First-principles data

Calculations on orthorhombic SrCd6Zn2Ag2 (Amm2, #38) with PET-OMat-S (machine-learned potential) yield a bulk modulus of 50 GPa.
With hybrid DFT (HSE06), we obtain for a neutral Ag-on-Al antisite (next to 2 Ag and 10 Cu) in orthorhombic Ag2Cu7Al3 (Imm2, #44) (vs. pure elements, 36 atoms/cell) (remark: doubtful: it includes the strain energy of another functional's geometry) a formation energy of 1.05 eV.
Calculations on NiAuZn3 (P21/m) with DFT-PBEsol yield a density of states within about 0.2 eV of the Fermi level of 0.296 states/eV per atom, a shear modulus (Hill average) of 34.93 GPa, a Young's modulus (Hill average) of 96.72 GPa, a Poisson's ratio (Hill average) of 0.385, a longitudinal speed of sound in a polycrystal of 4.098 km/s and a transverse speed of sound in a polycrystal of 1.775 km/s.
With HSE12, we obtain for orthorhombic BaSr3Sn2O8 (Amm2, #38) a calculated band gap of 4.98 eV.
With hybrid DFT (HSE06), we obtain for a (010) slab of monoclinic BaCuBiSe3 (P21/m, #11) (4.2 Å slab) a calculated smallest direct gap of 2.310 eV.
Calculations on Br on the I site (next to 2 Mg and 1 Sr) in a sheet of SrMg2I6 (sublattice concentration 1/18) with DFT-PBEsol yield an ionization energy of 6.47 eV.
With MACE-MPA-0 (machine-learned potential), we obtain for the (101) surface of Mn2FeB2 (P4/mbm) (7.7 Å film) a surface energy of 3.17 J/m².
Calculations on a neutral Ge-on-Mg antisite in tetragonal MgLaRu2Ge2 (P4mm, #99) (vs. pure elements, 24 atoms/cell) with DFT (r2SCAN) yield a formation energy of 0.97 eV.
Calculations on La substituting for Ba in Ba3Mg4Zn4 (I-42m) (1 in 9) with DFT (r2SCAN) yield a substitution energy of -0.07 eV.
Calculations on a slab cut parallel to the (10-10) plane of RuZn2Si (~10 Å thick, indexed on the ordered crystal's axes, outermost Ru replaced by Rh) with DFT-PBEsol (remark: doubtful) yield a density of states within about 0.2 eV of the Fermi level of 0.329 states/eV per atom.
Calculations on the neutral Hf vacancy in trigonal HfTa5N6 (P-3m1, #164) (calculated in a cell of 48 atoms) with DFT-PBEsol yield a density of states within about 0.4 eV of the Fermi level of 0.305 states/eV per atom.
Calculations on neutral B in an interstitial position in tetragonal Mg12PdIn3 (P4/mmm, #123) (vs. pure elements, 32 atoms/cell) with SevenNet-l3i5 (machine-learned potential) yield a formation energy of 0.81 eV.
Calculations on a (100) slab of tetragonal CoPdNi2 (I-4m2, #119) (7.1 Å slab) with DFT (r2SCAN) yield a density of states within about 0.2 eV of the Fermi level of 1.063 states/eV per atom, a spin polarisation near the Fermi level of -75.77 % and a largest spin moment on one atom of 2.164 μB.
Calculations on a (110) slab of tetragonal WIr (P4/mmm, #123) (11.7 Å slab) with hybrid DFT (HSE06) yield a calculated band gap of 0.00 eV.
With hybrid DFT (HSE06), we obtain for F on the N site (site 2 of 3) in hexagonal Nb3CN2 (P-6m2, #187) (sublattice concentration 1/16) (remark: doubtful: it includes the strain energy of another functional's geometry) a substitution energy of 0.11 eV.
Calculations on a nanosheet of orthorhombic ZrSnS2Se2 (Pmn21, #31) (1L) with MS-B86bl (remark: doubtful: it includes the strain energy of another functional's geometry) yield a formation energy of -0.86 eV per atom.
With DFT-PBEsol, we obtain for Zn on the Pt site (site 1 of 7) in monoclinic Pt11Al5 (P2/m, #10) (sublattice concentration 1/22) a substitution energy of -0.49 eV.
With r²SCAN+D3(BJ), we obtain for a nanosheet of monoclinic HfTiS2Se2 (P2/m, #10) (2-layer-thick film) an ionization energy of 5.79 eV.
With r²SCAN+D3(BJ), we obtain for a sheet of BaSeS (Cmcm) (3 layers) an ionization energy of 4.76 eV.
Calculations on a neutral O vacancy (site 5 of 6) in Sc2ZnVO6 (P1) (30-atom cell, from the pure elements) with DFT (r2SCAN) yield a formation energy of 5.24 eV.
With r²SCANh, we obtain for Ag on the Pb site in pyrite-type PbO2 (sublattice concentration 1/8) (remark: doubtful: the moment doesn't fit the electron count, so bands are partly filled on this k-mesh) a calculated gap between filled and empty levels of 0.000 eV, a net spin moment of the cell of 0.750 μB and a largest spin moment on one atom of 0.307 μB.
Calculations on P on the Se site (site 3 of 4) in monoclinic Cd2HgSe2Te (Cm, #8) (sublattice concentration 1/12) with DFT (r2SCAN) yield a lattice constant a of 16.46 Å, a lattice constant b of 4.416 Å, a lattice constant c of 10.55 Å, a mean distance from the doped site to its 4 nearest neighbours of 2.492 Å and a change in volume per atom of -0.841 %.
With r²SCAN+D3(BJ), we obtain for Cl on the O site in tetragonal Sr5Bi2O2 (P4/mmm, #123) (sublattice concentration 1/8) a substitution energy of 2.12 eV.
With HSE12, we obtain for Au on the In site in orthorhombic Mg5Zn2In (Fmmm, #69) (sublattice concentration 1/4) a density of states within about 0.4 eV of the Fermi level of 0.293 states/eV per atom.
Calculations on CaMgCu (P4/nmm) with BEEF-vdW yield a formation energy of -0.14 eV per atom.
Calculations on neutral Cu in an interstitial position in trigonal MnS2O6F2 (P-3, #147) (vs. pure elements, 33 atoms/cell) with DFT (r2SCAN) (remark: doubtful: it includes the strain energy of another functional's geometry) yield a formation energy of 2.18 eV.
Calculations on CaCo4As2 (P42/mnm) with DFT (r2SCAN) yield a formation energy of -0.35 eV per atom.
With DFT (r2SCAN), we obtain for monoclinic PbSnS2 (C2/m, #12) a lattice constant a of 7.221 Å, a lattice constant b of 4.170 Å, a lattice constant c of 7.223 Å, a density of 6.317 g/cm³, a mean distance to the nearest neighbour of 2.932 Å and a β of the conventional cell of 109.5 °. Experimentally, PbSnS2 (teallite, GeS type, Pnma) has a density of 6.501 g/cm³ (298 K, X-ray diffraction).
Calculations on a (11-20) slab of rhombohedral GeHfO3 (R3m, #160) (8.6 Å slab) with DFT (r2SCAN) yield an electron affinity of 2.64 eV.
Calculations on a (110) slab of tetragonal NiAu4Cu5 (P4/mmm, #123) (4.1 Å slab) with DFT-PBEsol yield a surface energy of 1.56 J/m².
With hybrid DFT (HSE06), we obtain for a neutral S vacancy in Li4SSe (P4/mmm) (48-atom cell) a calculated widest gap near the Fermi level of 2.133 eV and a calculated gap between filled and empty levels of 1.580 eV.
With AM05, we obtain for a (100) slab of tetragonal CaMgGa3 (I-4m2, #119) (8.5 Å slab) (remark: doubtful: it includes the strain energy of another functional's geometry) a surface energy of 0.95 J/m².